1. BiAl23In8P32 in P-42m: r²SCANh volume 21.9 Å³ per atom
2. CaCs6Te4 in P63mc: r²SCAN+rVV10 bulk modulus 10 GPa
3. Sr2FeAlO6 in P4/mmm: r²SCAN formation energy -2.60 eV per atom
4. Rh2SrP2 in I4/mmm: r²SCAN volume 18.4 Å³ per atom